DFT results

With r2SCAN+rVV10, we obtain for a single adatom of Ru on Cu(100) with one quarter of its top-layer sites taken by Zr (remark: a lower site may have been missed; the adatom is metastable, as it's lower once it enters or rearranges the surface; probably depends on the cell's size; the added element's arrangement is assumed) a nearest-neighbour distance to Zr at the preferred adsorption site of 2.19 Å, an elevation above the unadsorbed surface's outermost atom at the energetically lowest site of 1.20 Å, a QTAIM (Bader) charge at the minimum-energy site of -0.58 e and an adatom local spin magnetic moment, magnitude, by Hirshfeld analysis at the energetically most favorable site of 0.00 μB.